Calculated properties

| crystal | symmetry | functional | occupied In 5s band center relative to the valence band maximum [eV] | per-atom electron population of the occupied In(5p) states | per-atom electron population of the occupied Br(4p) states | occupied Br 4p band center relative to the valence band maximum [eV] |
|---|---|---|---|---|---|---|
| InCeBaBr6 | No. 163 | r2SCAN+U | -2.44 | 0.7 | 5.5 | -2.29 |